Sr₂Pd₂Bi₃, (100)-cut slab, ca. 11 Å thick, in the ordered crystal's own setting, outermost Bi sites occupied by Sb by TM → density of states within about 0.2 eV of the Fermi level 0.304 states/eV per atom
La2RuFeSi4 in Amm2 by r2SCAN meta-GGA → volume 18.7 Å³/atom
La2Au3ZnGa4 in P-4m2, neutral La vacancy, 30-atom cell, from the pure elements by HSE06 hybrid DFT (remark: doubtful: it includes the strain energy of another functional's geometry) → formation energy 4.49 eV
rubidium oxide, (101̄0)-cut slab, approximately 14 Å thick, with Cs on the outermost Rb sites by DFT (PBEsol) → theoretical band gap 0.35 eV
MgLaCu₂Ga₂ in P3̄m1 by r2SCAN+SOC → density of states within about 0.2 eV of the Fermi level 0.536 states/eV per atom
NbAu₂ in P6/mmm by rMS-RPBEl → density of states within about 0.4 eV of the Fermi level 0.353 states/eV per atom
Rb2RuI6 in Fm-3m, (111) surface, 12.7 Å film by HISS → magnetic moment 0.22 μB/atom
potassium monophosphide in P2₁2₁2₁, (100)-oriented surface, thickness t = 12.0 Å by r2SCAN meta-GGA → mean distance to the nearest neighbour 2.707 Å, distance between the film's outermost nuclei 11.28 Å, shortest distance between two atoms 2.115 Å
Fe₂Co in P6̄m2, (112̄0)-oriented surface, thickness t = 6.1 Å by r2SCAN meta-GGA (remark: doubtful) → magnetic moment 2.58 μB/atom
Hf2ZrSnS8 in C2/m, sheet, 3 layers by HSE12 → theoretical smallest direct gap 2.374 eV, hole mass (harmonic mean over directions) 2.179 m_e
Y4CSn2 in I4/mmm, (100) surface, 4.7 Å film by DFT (PBEsol) → electron affinity 3.00 eV
Sn2SSe3 in Pmn21, sheet, 1 layer by HSE06+D3 → theoretical smallest direct gap 1.747 eV
Cs₄Cl₃Br in I4/mmm by revTPSS (remark: doubtful: it includes the strain energy of another functional's geometry) → formation energy -2.00 eV/atom
ZrSbSe in C2/m by HSE06 hybrid DFT → density of states within about 0.4 eV of the Fermi level 0.174 states/eV per atom
L12 TiRh₃, substitutional Sr on the Rh site, 1-in-24 replacement by r2SCAN+SOC → density of states within about 0.4 eV of the Fermi level 0.795 states/eV per atom
hexagonal Gd2O3 in P-3m1, N substituting for O (6-fold site), 1 in 18 by HSE06 hybrid DFT (remark: doubtful) → theoretical widest gap near the Fermi level 2.521 eV, theoretical gap between filled and empty levels 1.717 eV, net spin moment of the cell 83 μB, largest spin moment on one atom 6.844 μB [measured: undoped Gd2O3 (Ia-3): band gap = 5.2 eV]